Computed values

[HfCl3(OH)(H2O)2] in aqueous solution, octahedral, S = 0; ωB97M-V/SMD//B3LYP-D4 with no outer waters; Hf IAO atomic charge: 1.36 e; mean q_IAO per Cl ligand: -0.48 e; net IAO charge on coordinated hydroxide: -0.32 e; IAO charge per coordinated H2O (avg.): 0.20 e; maximum hydrogen IAO charge: 0.447 e
[Hf(C10H12N2O8)(H2O)2] in aqueous solution, dodecahedral, singlet, ligand bound by 2 amine N and 4 carboxyl O; ligand, in any protonation state: ethylenediaminetetraacetate; ωB97M-V/SMD//B3LYP-D4 with no outer waters; Hf IAO atomic charge: 1.69 e; intrinsic atomic orbital charge on the ethylenediaminetetraacetate ligand: -2.09 e; IAO charge per coordinated H2O (avg.): 0.20 e; maximum hydrogen IAO charge: 0.441 e
Hf(NO3)(OH)(H2O)5²⁺ (aq), dodecahedral, singlet, ligand bound by 2 O; ligand, in any protonation state: nitrate; ωB97M-V/SMD//B3LYP-D4 with no outer waters; Hf IAO atomic charge: 1.80 e; IAO charge on the NO3 ligand: -0.55 e; net IAO charge on coordinated hydroxide: -0.40 e; IAO charge per coordinated H2O (avg.): 0.23 e; maximum hydrogen IAO charge: 0.457 e